{"compound": "gaseous GeFCl3", "method": "PBE0-D3(BJ)", "μ [D]": 0.96, "HOMO energy level [eV]": -9.83, "calculated E_LUMO − E_HOMO [eV]": 7.48, "E_ZPE [kJ/mol]": 17.6, "molar entropy under standard conditions of pressure, 298 K [J/(mol K)]": 349, "wavenumber of the strongest IR-active mode in the harmonic approximation [cm-1]": 470}
{"compound": "gaseous TeMePh", "method": "PBE0-D3(BJ)", "μ [D]": 1.10, "HOMO energy level [eV]": -5.66, "calculated E_LUMO − E_HOMO [eV]": 4.99, "E_ZPE [kJ/mol]": 334.3, "molar entropy under standard conditions of pressure, 298 K [J/(mol K)]": 387, "wavenumber of the strongest IR-active mode in the harmonic approximation [cm-1]": 748}
{"compound": "gaseous IrH(MeCp)(SiH3)", "method": "ωB97X-D3(BJ)", "μ [D]": 4.57}
{"compound": "gaseous Ru(SiH3)(CH3)(CO)2", "method": "ωB97X-D3(BJ)", "μ [D]": 2.51}
{"compound": "an isolated pair of neutral F and Ni atoms", "system": "lowest electronic state found, positive if the Ni end is positive", "method": "scalar-relativistic r2SCAN", "dipole at 0.9 Å internuclear separation [D]": -2.07, "dipole at 1 Å internuclear separation [D]": -1.10, "dipole at 1.1 Å internuclear separation [D]": -0.10, "dipole at 1.2 Å internuclear separation [D]": 0.83, "dipole at 1.3 Å internuclear separation [D]": 1.63, "dipole at 1.4 Å internuclear separation [D]": 2.29}
{"compound": "gaseous Al(SiH3)", "system": "name: (silyl)aluminium", "method": "ωB97M-V without VV10//ωB97X-D3(BJ)", "dipole moment μ [D]": 1.47}
{"compound": "gaseous PtH(CH3O)Cl2(CO)", "method": "ωB97X-D3(BJ)", "μ [D]": 2.37}
{"compound": "gaseous WOF4(PH3)", "method": "PBE0-D3(BJ)", "μ [D]": 3.99, "HOMO energy level [eV]": -9.14, "calculated E_LUMO − E_HOMO [eV]": 5.83, "E_ZPE [kJ/mol]": 102.8, "molar entropy under standard conditions of pressure, 298 K [J/(mol K)]": 431, "wavenumber of the strongest IR-active mode in the harmonic approximation [cm-1]": 676}
{"compound": "gaseous Mo(SiH3)Cp(CO)3", "method": "ωB97X-D3(BJ)", "μ [D]": 4.25}
{"compound": "gaseous Re(OH)", "system": "name: hydroxorhenium", "method": "ωB97M-V without VV10//ωB97X-D3(BJ)", "dipole moment μ [D]": 1.42}
{"compound": "gaseous In(hfac)3", "system": "from the crystal with space group P21/c, 4 formula units per primitive cell, hypothetical packing copied from the Cr analogue", "method": "rev-vdW-DF2", "μ [D]": 0.08, "average length of the In–O bonds [Å]": 2.160}
{"compound": "gaseous Hf(OSiH2OSiH2CH3)(CH3)Cp2", "method": "ωB97X-D3(BJ)", "μ [D]": 2.53}
{"compound": "magnesium–phosphorus neutral-atom pair in isolation", "system": "lowest state identified, negative values mean the phosphorus end is negative", "method": "scalar-relativistic r2SCAN", "dipole at 0.125 Å internuclear separation [D]": 1.55, "dipole at 0.15 Å internuclear separation [D]": 1.27, "dipole at 0.2 Å internuclear separation [D]": 2.29, "dipole at 0.25 Å internuclear separation [D]": 2.37, "dipole at 0.3 Å internuclear separation [D]": 2.09, "dipole at 0.35 Å internuclear separation [D]": 0.37}
{"compound": "gaseous [GaH2(SMe)]2", "method": "PBE0-D3(BJ)", "μ [D]": 0.04, "HOMO energy level [eV]": -7.39, "calculated E_LUMO − E_HOMO [eV]": 6.84, "E_ZPE [kJ/mol]": 283.6, "molar entropy under standard conditions of pressure, 298 K [J/(mol K)]": 449, "wavenumber of the strongest IR-active mode in the harmonic approximation [cm-1]": 1996}
{"compound": "gaseous BCl(OiPr)", "system": "name: chloro(isopropoxo)boron", "method": "ωB97M-V without VV10//ωB97X-D3(BJ)", "dipole moment μ [D]": 2.92}
{"compound": "an isolated pair of neutral Sn and W atoms", "system": "lowest electronic state found, positive if the W end is positive", "method": "scalar-relativistic r2SCAN", "dipole at 0.4 Å internuclear separation [D]": 0.57, "dipole at 0.45 Å internuclear separation [D]": 2.80, "dipole at 0.5 Å internuclear separation [D]": 1.40, "dipole at 0.6 Å internuclear separation [D]": 4.97, "dipole at 0.7 Å internuclear separation [D]": 5.16, "dipole at 0.8 Å internuclear separation [D]": 5.14}
{"compound": "carbon–antimony neutral-atom pair in isolation", "system": "lowest state identified, negative values mean the antimony end is negative", "method": "scalar-relativistic r2SCAN", "dipole at 1.8 Å internuclear separation [D]": 1.96}
{"compound": "gaseous Ir(CH3C(O)CHC(CH2)O)(cod)", "system": "cod: 1,5-cyclooctadiene", "method": "ωB97X-D3(BJ)", "μ [D]": 2.24}
{"compound": "gaseous WF5(NHtBu)", "method": "PBE0-D3(BJ)", "μ [D]": 5.24, "HOMO energy level [eV]": -8.51, "calculated E_LUMO − E_HOMO [eV]": 4.76, "E_ZPE [kJ/mol]": 395.1, "molar entropy under standard conditions of pressure, 298 K [J/(mol K)]": 494, "wavenumber of the strongest IR-active mode in the harmonic approximation [cm-1]": 676}
{"compound": "gaseous Ru(OSiH2OSiH2CH2CH3)Cp(CO)2", "method": "ωB97X-D3(BJ)", "μ [D]": 5.38}
{"compound": "gaseous MoO2F2", "method": "ωB97X-D3(BJ)", "μ [D]": 0.82}
{"compound": "phosphorus–cesium neutral-atom pair in isolation", "system": "lowest state identified, negative values mean the cesium end is negative", "method": "scalar-relativistic r2SCAN", "dipole at 1.2 Å internuclear separation [D]": 2.15, "dipole at 1.3 Å internuclear separation [D]": 2.52, "dipole at 1.4 Å internuclear separation [D]": 3.05, "dipole at 1.5 Å internuclear separation [D]": 3.61, "dipole at 1.6 Å internuclear separation [D]": 4.15, "dipole at 1.8 Å internuclear separation [D]": 5.08}
{"compound": "gaseous HMe-amd", "system": "HMe-amd: N,N'-dimethylacetamidine", "method": "PBE0-D3(BJ)", "molecular dipole moment [D]": 2.50, "HOMO energy level [eV]": -6.17, "calculated frontier orbital energy gap [eV]": 5.91, "ZPVE [kJ/mol]": 372.7, "molar entropy in the standard state at 298 K [J/(mol K)]": 360}
{"compound": "oxygen–palladium neutral-atom pair in isolation", "system": "lowest state identified, negative values mean the palladium end is negative", "method": "scalar-relativistic r2SCAN", "dipole at 0.2 Å internuclear separation [D]": -1.08, "dipole at 0.25 Å internuclear separation [D]": -1.18, "dipole at 0.3 Å internuclear separation [D]": 1.97, "dipole at 0.35 Å internuclear separation [D]": 1.65, "dipole at 0.4 Å internuclear separation [D]": 1.10, "dipole at 0.45 Å internuclear separation [D]": 0.33}